DFT results

Calculations on TiLiTe2 (P-3m1, no. 164) (with the lattice vectors of LiScTe2) with HSE06 yield a maximum atom-resolved spin moment of 0.996 μ_B.

Calculations on A-gadolinium oxide with DD-r²SCANH yield a maximum atom-resolved spin moment of 6.936 μ_B.

Calculations on FeInB2O6 (R-3, no. 148) with ωB97X (remark: not the ground state) yield a maximum atom-resolved spin moment of 4.295 μ_B.

Calculations on MnLaSbO6 (P312, no. 149) (under biaxial strain of -3% in the (10-10) plane) with B3PW91 yield a maximum atom-resolved spin moment of 2.867 μ_B.

With MVS, we obtain for CuFe2IO6 (R3) a maximum atom-resolved spin moment of 3.972 μ_B.

Calculations on LaFeO3 (lanthanum ferrite) (Imma, no. 74) with HISS yield a maximum atom-resolved spin moment of 4.244 μ_B. Experiment gives LaFeO3 (Pnma) an ordered moment of 4.6 μB (for Fe).

Calculations on HfVTi2S8 (P3m1) (on the lattice of HfZrTi2S8) with rVV10 yield a maximum atom-resolved spin moment of 1.155 μ_B.

Calculations on ilmenite-type NiMnO3 (under biaxial strain of -1% in the (0001) plane) with MGGAC yield a maximum atom-resolved spin moment of 2.727 μ_B. Experimentally, unstrained NiMnO3 (R-3) has an ordered moment of 2.2 μB (for Mn, neutron diffraction).

Calculations on TiCrSi3C5 (P3m1, no. 156) with HSE06 yield a maximum atom-resolved spin moment of 2.354 μ_B.

With WC, we obtain for CuKCs2F6 double perovskite (under biaxial strain of -0.8% in the (111) plane) a maximum atom-resolved spin moment of 1.044 μ_B, a strain energy of 0.422 meV per atom and an average in-plane normal stress (+ tensile, − compressive) of -0.538 GPa.

With HSE06, we obtain for ScNiF6 (R-3) a maximum atom-resolved spin moment of 2.385 μ_B.

With r²SCAN+D3(BJ), we obtain for MgV2Cl6 (C2/m) (remark: not the ground state) a maximum atom-resolved spin moment of 2.621 μ_B.

With WC+U, we obtain for NiO (nickel oxide) (R-3m, no. 166) ([11-20] axis strained by -2.25%, remaining dimensions unchanged) a maximum atom-resolved spin moment of 1.722 μ_B. Measurements on unstrained NiO (rhombohedral, R-3m) find an ordered moment of 2 μB (for Ni, neutron diffraction).

Calculations on MnCaF6 (R-3, no. 148) with optB88-vdW+U+SOC yield a maximum atom-resolved spin moment of 2.850 μ_B and a maximum magnitude of the site-projected orbital moment of 0.024 μ_B.

Calculations on CuSiSO2 (Pmc21, no. 26) (at a pressure of 2 GPa) with vdW-DF-C09 (remark: doubtful: the run may have ended in a false, metastable or unconverged electronic or spin state) yield a maximum atom-resolved spin moment of 0.000 μ_B.

With HSE06+D3, we obtain for CdI2-type vanadium diiodide ([1-100] axis strained by +3%, remaining dimensions unchanged) a maximum atom-resolved spin moment of 2.704 μ_B, a strain energy of 5.617 meV per atom and a longitudinal stress in uniaxial tension (+) or compression (−) of 1.630 GPa.

Calculations on EuC2 (I4/mmm) with HSE06 yield a maximum atom-resolved spin moment of 6.808 μ_B.

Calculations on VHfSi2O7 (C2, no. 5) with rSCAN yield a maximum atom-resolved spin moment of 2.638 μ_B.

With HSE06, we obtain for AuGdF6 (R-3, no. 148) a maximum atom-resolved spin moment of 6.891 μ_B.

With SCAN, we obtain for zincblende manganese telluride a maximum atom-resolved spin moment of 4.484 μ_B. In the lab, MnTe (NiAs type, P63/mmc) shows an ordered moment of 5 μB (for Mn).

Calculations on FeNbO4 (iron(III) niobate) (Pnc2, no. 30) with TPSS (remark: not the ground state) yield a maximum atom-resolved spin moment of 4.032 μ_B.

Calculations on InCdCrF6 (P312, no. 149) with PBEsol yield a maximum atom-resolved spin moment of 2.707 μ_B.

With SOGGA11-X, we obtain for HgMnCl2 (C2/m, no. 12) a maximum atom-resolved spin moment of 4.574 μ_B.

With r²SCAN, we obtain for AgCuF6 (R-3) a maximum atom-resolved spin moment of 1.069 μ_B.

Calculations on VRbCl3 (P63/mmc, no. 194) with HSE06 (remark: not the ground state) yield a maximum atom-resolved spin moment of 2.638 μ_B. In the lab, it shows an ordered moment of 2.3 μB (for V, extrapolated to 0 K).

With r²SCAN+SOC, we obtain for CrRbF6 (R-3, no. 148) a maximum atom-resolved spin moment of 1.017 μ_B and a maximum magnitude of the site-projected orbital moment of 0.004 μ_B.

Calculations on gamma′-Co3Ti (under biaxial strain of -2.4% in the (110) plane) with PBEsol yield a maximum atom-resolved spin moment of 0.177 μ_B.

Calculations on Ca2NiN2 (I4/mmm) with HSE06 yield a maximum atom-resolved spin moment of 1.319 μ_B.

With PBEsol+U, we obtain for NiMgO2 (Pmmm, no. 47) ([001] axis strained by -4.5%, remaining dimensions unchanged) a maximum atom-resolved spin moment of 1.698 μ_B.

With HSE06, we obtain for corundum V2O3 (R-3c) (-2% biaxial strain in the (11-20) plane) (remark: doubtful: it relaxed to a cell whose proportions differ from the given one's by over 8%) a maximum atom-resolved spin moment of 1.656 μ_B, a strain energy of 8.890 meV per atom and an average in-plane normal stress (+ tensile, − compressive) of -7.178 GPa. As measured, unstrained V2O3 (R-3c) has an ordered moment of 1.2 μB (for V).

With r²SCAN+D3(BJ), we obtain for VAlGaInAs4 (Pm, no. 6) a maximum atom-resolved spin moment of 1.905 μ_B.

With r²SCAN+rVV10, we obtain for CaRuO4 (I41/a) (+1% biaxial strain in the (001) plane, other dimensions held) a maximum atom-resolved spin moment of 0.905 μ_B, a strain energy of 1.767 meV per atom and an average in-plane normal stress (+ tensile, − compressive) of 2.175 GPa.